[r2SCAN-D4//ωB97X-D3(BJ)] loss of CO from BH₂(CO) to give BH₂ in the gas phase (remark: not checked against measurements): bond dissociation energy (BDE) at 0 K = 2.61 eV
[HSE06-D3(BJ)//r2SCAN+rVV10] Si(100)-(2×1), with one H on each dimer atom, reaction Si-H* + Ir(acac)3 → Si-Ir(acac)2* + Hacac (ligand exchange on a hydrogen-ended surface), 1.18 nm² cell (remark: not checked against measurements; a structure isn't fully relaxed): binding energy before reaction (negative if bound) = -0.85 eV, energy of reaction between isolated reactants and isolated products = 0.40 eV, overall reaction energy at the best site found, separated reactants to separated products = -0.57 eV, reaction energy ΔE, separated reactants → adsorbed products (before desorption) = -0.45 eV
[ωB97M-V//ωB97X-D3(BJ)] the gas-phase dissociation ZrCl4(NH3)⁺ → ZrCl3(NH3)⁺ + Cl (remark: not checked against measurements): 0 K dissociation energy = 0.98 eV
[PBEsol ΔSCF on HSE06 geometries] amorphous Al₂O₃/amorphous SiO₂ heterostructure, Si atom (bonded to 4 O at 1.61 to 1.65 Å; 6.4 Å into the amorphous SiO2 from the interface) in a stack (remark: atoms' shifts narrowly missed their lab check; one small model of the interface; the frozen core made Si's shifts 12% too large in test molecules): Si 2p chemical shift from the average binding energy in the bulk-like region of the amorphous SiO₂ = 0.20 eV, initial-state shift ΔEB of the Si 2p level relative to its mean in the interior of the amorphous SiO₂ = 0.21 eV, total minus initial-state Si 2p core-level shift (both relative to the mean line inside the amorphous SiO₂) = -0.01 eV
[LC-ωPBE-D3(BJ)/SMD//B3LYP-D4] breaking of the Si-O bond in a cluster model of SiO₂, Si(OH)₂F-OSi(OH)₃, by aqueous H₂O₂ along a pathway that preserves the latter's O-O bond, with 3 extra explicit water molecules and 1 M etchant, via an associative route (remark: this method missed its lab check; the change with temperature is unreliable): common logarithm of the transition-state theory (TST) rate per bond per second in 1 molar etchant at 80 °C = -1.1
[r2SCAN-D4//PBE0-D3(BJ)] gas-phase reaction Cr(CO)5(py) → Cr(CO)4(py) + CO, py: pyridine (remark: this method missed its lab check): enthalpy of bond dissociation at 298 K = 167.3 kJ/mol
[r2SCAN+rVV10] freestanding polar orthorhombic (Pmn2_1) HfO₂ (110) slab with 5 cation layers, Miller indices referred to a 3.4 × 5.1 × 3.8 Å cell, 1 HF adsorbed per 47 Å² surface cell on each side (remark: not checked against measurements): polar displacement at the film centre normalised to bulk, projected on the bulk polarisation direction = 97 %, magnitude of the in-plane cation off-centering relative to the anions at the slab center = 0.303 angstrom, abs. OOP polar displacement, cations vs. anions, film center = 0.000 angstrom
[harmonic transition-state theory on r2SCAN+rVV10//rev-vdW-DF2] decomposition of surface-bound CCHCHCHCCH₂CH₂CHO to surface-bound CCHCHCHCCH₂CH₂CO and hydrogen adatom on Rh(111) (remark: the same calculation in rev-vdW-DF2 missed its lab check on barriers; the slab's lower magnetic state isn't used): log10 of the rate constant of the forward reaction in s⁻¹ at 200 °C = 13.0, log10 of the rate constant of the forward reaction in s⁻¹ at 300 °C = 13.1, log10 of the rate constant of the forward reaction in s⁻¹ at 400 °C = 13.1, 300 °C reverse rate constant per site at unit coverages, log10(k/s⁻¹) = 5.5
[r²SCAN] a-In-Ga-O (cation ratio In:Ga = 1:1), In atom (bonded to 5 O; to 6 O without the defect; 2.44 Å from the defect) at an O vacancy (charge +2; the missing O was bonded to 3 In; nearest metals In at 1.9 Å, In at 2.3 Å, In at 2.4 Å, In at 3.1 Å and Ga at 3.2 Å) (remark: not checked against measurements; a learned potential made the glass; without the cell's charged background, about 0.2 eV higher per unit of positive charge; with the core hole its sign may differ): ΔEB(In 1s, initial state) with respect to the pristine-film In average = 0.05 eV, initial-state ΔBE(In 1s) vs. the same atom without the defect = 0.41 eV
[RPBE ΔSCF on r2SCAN+rVV10 geometries] H/Ru(0001) (1 ML, fcc hollow), F atom (in C4HF6; bonded to C; F-C 1.34 Å; one of 4 alike) of reacted hexafluorobutadiene (turned into C4HF6 (with H from the slab, on Ru)), 0.99 nm⁻² coverage (remark: its lab check passed, but had no case like this; other products may be lower): F 1s binding energy (referenced to the Fermi level, calibrated to one measured line) = 686.96 eV
[PBE0-D3(BJ)//ωB97X-D3(BJ)] the gas-phase dissociative electron attachment e⁻ + BH2Et → BH2⁻ + C2H5 (remark: not checked against measurements; a ground state's spin is unsure): thermochemical threshold at 0 K = 3.83 eV
[r2SCAN+rVV10] (101̄0) face of beta-Si₃N₄, initially pristine, after chlorine adsorption to a coverage of 6.0 atoms per nm², periodic surface cell, 1.32 nm² in area (remark: a rebuilt layer, which a real surface needn't reach; from a provisional projection): mean Cl-Si ICOHP for added Cl bonded to 1 Si = -7.91 eV, mean chlorine–silicon bond order (ICOBI) for added chlorine bound to 1 Si = 0.90
[ωB97M-V//r2SCAN+rVV10] amorphous SiO₂ surface bearing 4.1 OH groups per nm², reaction Ru(dmbd)(CO)3 → Ru(dmbd)(CO)2* + CO (Ru(dmbd)(CO)3 = tricarbonyl(2,3-dimethylbutadiene)ruthenium) at a full inhibitor layer of (dimethylamino)trimethylsilane (bound by SiMe3(NMe2) + H* → SiC3H9* + C2H7N; 2.8 per nm²), less one molecule per cell,, 1.45 nm² of surface per supercell (remark: not checked against measurements; from a constrained structure, not a true saddle; one patch of a glass that a learned potential made; the constraint may raise the top; the slab has a lower form; the true top may be higher): ETS relative to the separated reactants = 1.92 eV, activation barrier from the adsorbed state = 2.64 eV
[optB88-vdW//rev-vdW-DF2] *Al(CH₃CH(CH₂)CH₃)3Br → *Al(CH₃CH(CH₂)CH₃)2Br + *CH₃CH(CH₂)CH₃ on Al₃Sc(111) (Al/Sc termination) (remark: the same calculation in rev-vdW-DF2 missed its lab check): activation energy (Ea) relative to the adsorbed reactant state = 0.61 eV
[HSE06 on r2SCAN+rVV10 geometries] layered hexagonal (held flat) AlN with Sc on 27.1% of the cation sites, clamped to the wurtzite phase's (0001) plane at -1% biaxial strain, one quasi-random Al35Sc13N48 cell (remark: not checked against measurements): ΔE vs. wurtzite film = 345.3 meV per formula unit
[dielectric-dependent range-separated hybrid r2SCAN] an adatom of H on free-standing monolayer 1T-HfSe2 (remark: the same atoms are lower as another defect; such values missed their lab check): charge-state transition level (−/+) referenced to the VBM = 1.38 eV, charge-state transition level (−/+) under the CBM = 0.67 eV, vacuum-referenced (+1/-1) charge transition level = -5.11 eV
[a collision-limit estimate on PBE0-D3(BJ)] gas-phase reaction GeH3(SiH3) → GeH2(SiH3) + H (remark: not checked against measurements): maximum possible log10 k∞ at 200 °C, k∞ in s⁻¹ = -19.1, maximum possible log10 k∞ at 300 °C, k∞ in s⁻¹ = -12.8, maximum possible log10 k∞ at 400 °C, k∞ in s⁻¹ = -8.3
[scalar-relativistic MP2] neutral He atom interacting with a neutral Ba atom in vacuum, pair energy minus the sum of the isolated-atom energies, lowest state found (remark: not checked against measurements): V(r = 0.35 Å) = 673.9 eV, V(r = 0.4 Å) = 490.1 eV, V(r = 0.45 Å) = 368.5 eV, V(r = 0.5 Å) = 283.5 eV, V(r = 0.6 Å) = 173.5 eV, V(r = 0.7 Å) = 109.4 eV
[ωB97X-D3(BJ)] transition state for the oxidative addition reaction Co(CO)₂(NO) + CH₄ → CoH(CH₃)(CO)₂(NO) in the gas phase, singlet pathway (remark: spin-contaminated): length of the C-H bond being cleaved = 2.01 angstrom, breaking-bond C-H MBO = 0.16, interatomic distance R(Co-C) of the incipient bond = 2.04 angstrom, MBO of the forming Co–C bond = 0.79, interatomic distance R(Co-H) of the incipient bond = 1.45 angstrom, MBO of the forming Co–H bond = 0.69
[harmonic transition-state theory on rev-vdW-DF2] step MoO(OH)Cl₂* + H* → MoOCl₂* + H₂O* on Mo₃Si(110) with Si termination (remark: this method missed its lab check on barriers; a lower path, on which other bonds change too, may exist; only an estimate, as no saddle converged): log10 of the site-normalized forward rate constant in s⁻¹ at unit coverages, 200 °C = -3.9, log10 of the site-normalized forward rate constant in s⁻¹ at unit coverages, 300 °C = -0.7, log10 of the site-normalized forward rate constant in s⁻¹ at unit coverages, 400 °C = 1.4, 300 °C reverse rate constant per site at unit coverages, log10(k/s⁻¹) = 1.3
[r2SCAN+rVV10] van der Waals stack of 3 GaSe monolayers in AbbA-BccB-CaaC registry, sites labeled bottom to top, uppercase for anions and lowercase for cations (remark: not checked against measurements): layer-resolved CBM weight (layer 2, numbered bottom to top) = 41 %, layer-resolved CBM weight (layer 3, numbered bottom to top) = 28 %
[transition-state theory on ωB97M-V//PBE0-D3(BJ)] gas-phase reaction SiCl3(OtBu) → SiCl3(OH) + Me2C=CH2 (remark: not checked against measurements): log10(k∞/s⁻¹) at 200 °C = -7.2, log10(k∞/s⁻¹) at 300 °C = -3.5, log10(k∞/s⁻¹) at 400 °C = -0.8
[rev-vdW-DF2//r2SCAN+rVV10] TiN(100) (clean surface), reaction [C4H9S]* + Mo(cht)(CO)3 → [C4H9S]Mo(cht)(CO)2* + CO (Mo(cht)(CO)3 = tricarbonyl(cycloheptatriene)molybdenum) at a full inhibitor layer of butanethiol (bound by BuSH → C4H9S* + ½ H2; 5.6 per nm²), 1.78 nm² of surface per supercell (remark: not checked against measurements; from a constrained structure, not a true saddle; its electronic state is in doubt; the reference layer relaxed to a lower form): activation barrier from the adsorbed state = 5.66 eV
[r2SCAN-D4//PBE0-D3(BJ)] the gas-phase reaction HfF4(NCMe) → HfF4 + MeCN, NCMe: acetonitrile (remark: not checked against measurements): enthalpy of bond dissociation at 298 K = 75.1 kJ/mol